Simulation summary

Calculations on H$_{2}$O on Ru(10-15) with 2.4 Me-amd nm⁻² preadsorbed (1.69 nm² cell, Me-amd: N,N'-dimethylacetamidinate) with r2SCAN+rVV10//rev-vdW-DF2 (remark: the same calculation in rev-vdW-DF2 missed its lab check on clean surfaces; the clean surface's cell may differ in width) yield a change in E$_{ads}$ with respect to the pristine surface (positive = less strongly bound) of 0.20 eV.

Calculations on CH$_{3}$CH$_{2}$O on Rh(111) with 2.5 Me-amd nm⁻² preadsorbed (1.57 nm² cell, Me-amd: N,N'-dimethylacetamidinate) with r2SCAN+rVV10//rev-vdW-DF2 (remark: the same calculation in rev-vdW-DF2 missed its lab check on clean surfaces; the slab's lower magnetic state isn't used; the clean surface's cell may differ in width) yield a change in E$_{ads}$ with respect to the pristine surface (positive = less strongly bound) of 0.04 eV.